Simulation summary

Calculations on a parallel bilayer of MoS2 sliding from AbA BcB to AbA CaC stacking (under a vertical pressure of 4 GPa, sites lettered from the bottom, anions in capitals) with optB86b-vdW (remark: not checked against measurements) yield a lattice constant a (taken from the isolated layer and kept fixed) of 3.161 Å, a change in the potential step ΔV = V(vacuum above) − V(vacuum below) of 219.3 mV, a 2D switchable OOP polarization (half the absolute change in dipole moment per area) of 0.971 pC/m, a 2D stiffness coefficient C11 of a single layer of 138.8 N/m and a 2D stiffness coefficient C12 of a single layer of 32.5 N/m.